DFT results

Compound & Symmetry & System & Method & Remark & Result \\
\hline
Al$_3$Cu(11$\bar{2}$0) surface & R$\bar{3}$m & slab thickness = 4.2 Å & LDA & doubtful: it includes the strain energy of another functional's geometry & surface formation energy 1.43 J m⁻² \\
CuSr$_2$O$_2$ClI & I4mm & - & PBEsol & - & volume per atom 20.0 Å³ per atom \\
VNb$_2$TaN$_4$(11$\bar{2}$0) surface & P$\bar{6}$m2 & slab thickness = 7.2 Å & MACE-MPA-0 (machine-learned potential) & - & surface formation energy 2.20 J m⁻² \\
CoPdO$_2$ delafossite & - & Re substituting for Co, 1 of 7 replaced & HSE06 & - & electronic DOS in a window of about ±0.4 eV centered on the Fermi energy 0.141 states/eV per atom; spin polarization near the Fermi level -12.61 %; net spin magnetic moment per cell 2.98 μ_B; largest local magnetic moment (spin contribution) 1.700 μ_B \\
InTi$_4$(010) surface & Immm & slab thickness = 3.9 Å & r2SCAN & - & surface formation energy 1.76 J m⁻² \\
double perovskite TiNiLa$_2$O$_6$ & - & - & PBEsol & - & B$_0$ 170 GPa \\
Ni$_5$Pt$_7$Co$_3$Mn & Imm2 & - & optPBE-vdW & doubtful: it includes the strain energy of another functional's geometry & ΔH$_f$ -0.07 eV per atom \\
antifluorite Mg2Ge & Fm-3m & (110) surface, 11.2 Å film & PET-MAD-S 1.6+D3(BJ) (machine-learned potential) & - & surface formation energy 1.11 J m⁻² \\